Calculations on Cd3Li8K8S11 (space group I-4m2, #119) (compare: mixture) with LDA yield a LDA equilibrium volume of 20.62 Å³ per atom and a LDA formation energy of -1.188 eV/atom. With LDA, we obtain for half-Heusler BiNiY (compare: mixture) a LDA equilibrium volume of 21.10 Å³ per atom and a LDA formation energy of -0.777 eV/atom. Calculations on WMoO6 (space group Pmc21) (compare: mixture) with LDA yield a LDA equilibrium volume of 11.98 Å³ per atom and a LDA formation energy of -2.274 eV/atom. Calculations on Al4Nb (space group P4/nmm, #129) (compare: mixture) with LDA yield a LDA equilibrium volume of 15.46 Å³ per atom and a LDA formation energy of -0.320 eV/atom. Calculations on LaCN2I (space group P21/m, #11) (compare: mixture) with LDA yield a LDA equilibrium volume of 18.54 Å³ per atom and a LDA formation energy of -1.104 eV/atom.